At the r²SCAN+rVV10//rev-vdW-DF2 level, the reaction MoH2Cp2(g) + 13/2 H2(g) + NH3(g) → MoN(s) + 2 C2H2(g) + 6 CH4(g) (remark: this method missed its lab check, putting depositions too far uphill) shows a ΔE_elec of reaction of -3.53 eV, a ΔrG at 200 °C, pi = 1 bar for every gas of -3.03 eV, a ΔrG at 300 °C, pi = 1 bar for every gas of -3.10 eV and a ΔrG at 400 °C, pi = 1 bar for every gas of -3.16 eV.